Task: estimate the r2SCAN+rVV10 result for Gd(OH)2Br [P21/m].
Answer: V/N 13 Å3/atom

Task: estimate the r2SCAN result for orthorhombic V1 W1 [No. 74].
Answer: elastic constant C44 109 GPa, elastic constant C55 54.0 GPa and elastic constant C66 60.7 GPa

Task: estimate the r2SCAN result for La2Pt3AuGa4 [P-4m2].
Answer: bandgap calculated with spin–orbit coupling (SOC) 0.00 eV

Q: What does r2SCAN give for tetragonal Nb4 Ta4 Ti1 [No. 139]?
A: The avg. Bader vol. (Ti) is 11.6 Å3, the avg. Bader vol. (Ta) is 19.7 Å3 and the avg. Bader vol. (Nb) is 17.7 Å3.

Q: What does r2SCAN give for monoclinic As8 O18 Th1 [No. 15]?
A: The effective hole mass along a direction tilted 15° from the c axis is 2.3 m₀, the hole effective mass along b is 3.3 m₀ and the hole effective mass mh* at 15° from the (100) normal is 4.3 m₀.

Task: estimate the r2SCAN+rVV10 result for monoclinic NH₄La(C₂O₄)(SO₄)·H₂O [No. 14].
Answer: splitting of the top two valence bands 0.00 eV

Task: estimate the r2SCAN result for tetragonal Ir1 Pt3 Rh12 [No. 123].
Answer: formation energy from the elements 0.0 eV atom⁻¹

Q: What does r2SCAN give for monoclinic Hf1 P4 Sc2 Y1 [No. 10]?
A: The DOS(EF) is 0.20 per eV per atom.

Task: estimate the r2SCAN result for monoclinic Cs2 F6 La1 Rb1 [No. 14].
Answer: elastic constant C11 39.1 GPa, elastic constant C12 26.6 GPa, elastic constant C13 21.2 GPa, elastic constant C22 41.1 GPa, elastic constant C23 17.9 GPa and elastic constant C33 43.9 GPa

Q: What does r2SCAN give for monoclinic Mg3 Pd2 Sn2 [No. 12]?
A: The spectral width of the hyperbolic regime is 0.00 eV and the average interband ε₂ between 800 and 2500 nm is 26.

Task: estimate the r2SCAN+rVV10 result for CuAl5Po8 [C2].
Answer: avg. Bader vol. (Cu) 18.6 Å3, avg. Bader vol. (Al) 11.4 Å3 and avg. Bader vol. (Po) 48.2 Å3

Q: What does r2SCAN give for LaPt4Bi [F-43m]?
A: The position of the reflectivity dip is 670 nm and the reflectance at the dip minimum is 49 %.